formula; case; theory; remark; activation energy for molecular desorption from the Arrhenius equation at 250 °C [eV]; decadic logarithm of the molecular desorption rate constant in s⁻¹ at 150 °C; decadic logarithm of the molecular desorption rate constant in s⁻¹ at 250 °C; decadic logarithm of the molecular desorption rate constant in s⁻¹ at 350 °C; decadic logarithm of the molecular desorption rate constant in s⁻¹ at 450 °C
amorphous SiO2 with 4.1 OH per nm²; butanoic acid adsorbed, 1.45 nm² cell; transition-state theory on HSE06-D3(BJ)//r²SCAN+rVV10; "not checked against measurements; one patch of a glass that a learned potential made; the slab has a lower form"; 1.26; 3.5; 6.4; 8.4; 9.8